Calculated properties

With r²SCAN, we obtain for Pt8Cu5Al2 (I4/m) a net magnetization of 0.00 μ_B/atom.

With r²SCAN, we obtain for VBO₄ (I4̄, #82) a net magnetization of 0.00 μ_B/atom.

Calculations on RbAu₂TaSe₄ (P2, #3) with r²SCAN yield a net magnetization of 0.00 μ_B/atom.

With DFT-LDA, we obtain for NaCl (R3m, #160) a net magnetization of 0.00 μ_B/atom.

Calculations on In2SnTe4 (I-4) with r2SCAN+rVV10 yield a net magnetization of 0.00 μ_B/atom.

Calculations on LiBF₄ (Cc, #9) with PBE0 yield a net magnetization of 0.00 μ_B/atom.

Calculations on HfVF₈ (C2/c, #15) with r2SCAN+rVV10 (remark: the magnetic order is undecided) yield a net magnetization of 0.10 μ_B/atom.

With r²SCAN, we obtain for Cs₂PtO₃ (Immm, #71) a net magnetization of 0.00 μ_B/atom.